First-principles data

hydroxylated monoclinic HfO2(-111), with 2.3 terminal OH and 2.3 bridging OH per nm², surface O atom (bonded to H and 3 Hf; donating an H bond to Cl; 1.2 Å below the adsorbate-free surface's top heavy atom) beside reacted WCl6 (split into Cl5W (on Hf and O) and Cl (on Hf)), coverage 0.76 per nm² by r2SCAN ΔSCF on r2SCAN+rVV10 geometries (remark: its lab check passed, but had no case like this; other products may be lower) -> O 1s binding energy (referenced to the vacuum level of the adsorbate-free surface, calibrated to one measured line) 536.98 eV, O 1s chemical shift referenced to the substrate's own O 1s line 1.77 eV, O 1s initial-state shift vs. the substrate line 1.07 eV, final-state term of ΔE_B(O 1s) relative to the substrate peak 0.70 eV
(101)-oriented α-cristobalite SiO2 with a single-silanol surface concentration of 4.9 × 10¹⁴ cm⁻², surface O atom (bonded to Si, and to W of the adsorbate; 0.3 Å below the adsorbate-free surface's top heavy atom) beside the adsorbed product of the step O-WCl4* + H2S → O-WCl3(SH)* + HCl (earlier: WCl5 binds at O-H and loses Cl as HCl), at a coverage of 0.61/nm² by r2SCAN ΔSCF on r2SCAN+rVV10 geometries (remark: its lab check passed, but had no case like this; the product may have lower forms) -> O 1s binding energy (referenced to the vacuum level of the adsorbate-free surface, calibrated to one measured line) 538.39 eV, O 1s chemical shift referenced to the substrate's own O 1s line 0.42 eV, O 1s initial-state shift vs. the substrate line 1.56 eV, final-state term of ΔE_B(O 1s) relative to the substrate peak -1.14 eV
hydroxylated α-Al2O3(0001) (15.3 bridging OH/nm²), surface O atom (bonded to 2 Al, and to W of the adsorbate; accepting an H bond from O; level with the adsorbate-free surface's top heavy atom) beside the adsorbed product of the step O-H* + W(NtBu)2(NMe2)2 → O-W(NtBu)2(NMe2)* + HNMe2, at a coverage of 0.73/nm² by PBEsol ΔSCF on r2SCAN+rVV10 geometries (remark: its lab check passed, but had no case like this; the product may have lower forms) -> O 1s binding energy (referenced to the vacuum level of the adsorbate-free surface, calibrated to one measured line) 533.76 eV, O 1s chemical shift referenced to the substrate's own O 1s line -0.58 eV